First-principles data

Compound  Case  Functional  Remark  Result
NMe3 adsorbed on bare CoSi2(111), ending in a Si-Co-Si trilayer  coverage 0.91 per nm², intact  r2SCAN+rVV10  -  shortest adsorbate–surface N–Si distance 2.04 Å; largest C-N bond length change, adsorbed minus free molecule 0.035 Å; largest C-H bond length change, adsorbed minus free molecule -0.016 Å
NH on the Si-terminated (021) facet of TiSi2 in the C49 structure (axis convention a < c < b)  -  rev-vdW-DF2  -  shortest N-Si distance (adsorbate N, surface Si) 1.76 Å; shortest N-Ti distance (adsorbate N, surface Ti) 2.15 Å; intra-adsorbate N–H bond length 1.02 Å
atomic N adsorbed on Mo/Si-terminated tetragonal MoSi2(110)  -  rev-vdW-DF2  -  shortest N-Si distance (adsorbate N, surface Si) 1.74 Å; shortest N-Mo distance (adsorbate N, surface Mo) 2.40 Å
tBuNH2 adsorbed on bare Si(100), with buckled dimers (p(2×2))  coverage 0.85 per nm², intact  r2SCAN+rVV10  -  shortest adsorbate–surface N–Si distance 1.95 Å; largest C-N bond length change, adsorbed minus free molecule 0.054 Å; largest N-H bond length change, adsorbed minus free molecule 0.012 Å
BuNH2 adsorbed on dried amorphous SiO2, with strained, exposed Si and 1.4 free OH per nm²  coverage 0.69 per nm², intact  r2SCAN+rVV10  one small patch, and a learned potential made the glass; the surface is metastable, as it has a lower form  shortest adsorbate–surface N–Si distance 1.89 Å; largest C-N bond length change, adsorbed minus free molecule 0.043 Å; largest Δr(C–C) upon adsorption -0.010 Å
HNEtMe adsorbed on bare NiSi(010), in the setting Pnma, whose b is the shortest axis  coverage 0.89 per nm², intact  rev-vdW-DF2  may include a relaxation of the slab itself; the thin slab distorts; the surface is metastable, as it has a lower form  shortest adsorbate–surface N–Si distance 1.98 Å
SiF2N(CH3)2 on Si-terminated TaSi2(10-12)  -  rev-vdW-DF2  -  shortest N-Si distance (adsorbate N, surface Si) 1.93 Å; shortest Si-Ta distance (adsorbate Si, surface Ta) 2.59 Å; shortest bond from adsorbate Si to surface Si 2.65 Å; intra-adsorbate C–N bond length 1.49 Å; intra-adsorbate N–Si bond length 1.92 Å; intra-adsorbate Si–F bond length 1.62 Å
N2H4 adsorbed on Si0.5Ge0.5(100)-(2×1), with one Cl on each dimer atom  coverage 0.82 per nm², intact  r2SCAN+rVV10  one random arrangement of the alloy  shortest adsorbate–surface N–Si distance 1.96 Å; shortest H···Cl hydrogen-bond distance (adsorbate N-H donor) 2.37 Å; largest Δr(N–N) upon adsorption 0.019 Å; largest N-H bond length change, adsorbed minus free molecule 0.015 Å
N(CH3)2 on Si-terminated NbSi2(10-12)  -  rev-vdW-DF2  -  shortest N-Si distance (adsorbate N, surface Si) 1.83 Å; shortest N-Nb distance (adsorbate N, surface Nb) 2.37 Å; intra-adsorbate C–H bond length 1.10 Å; longest carbon-nitrogen bond length in the adsorbate 1.49 Å
SiH2N(CH3)2 on CsCl-structured RuSi(110), mixed Ru/Si termination  -  rev-vdW-DF2  -  shortest N-Si distance (adsorbate N, surface Si) 2.04 Å; shortest Si-Ru distance (adsorbate Si, surface Ru) 2.35 Å; shortest bond from adsorbate Si to surface Si 2.63 Å; shortest H-Ru distance (adsorbate H, surface Ru) 1.73 Å; intra-adsorbate C–N bond length 1.48 Å; intra-adsorbate N–Si bond length 1.87 Å
atomic N adsorbed on Co/Si-terminated CoSi(100) precovered with 9.4 SiCl per nm²  1.17 nm² cell  rev-vdW-DF2  -  shortest N-Si distance (adsorbate N, surface Si) 1.74 Å; shortest N-Co distance (adsorbate N, surface Co) 1.88 Å
NH3/β-Si3N4(0001) (clean surface)  coverage 0.67 per nm², intact  r2SCAN+rVV10  the surface is metastable, as it has a lower form  shortest adsorbate–surface N–Si distance 1.84 Å; shortest hydrogen-to-acceptor distance, N-H···N, with the H from the adsorbate 1.73 Å; largest N-H bond length change, adsorbed minus free molecule 0.043 Å